DFT results

DFT-r2SCAN predicts that Al5Ga3P8 (space group #156) (remark: without LO-TO splitting) has a top optical phonon of 482 cm⁻¹.

HSEsol gives AgPt2Ta (space group #139) (lattice fixed to that of HfPt2Ag) (remark: without LO-TO splitting) a top optical phonon of 178 cm⁻¹.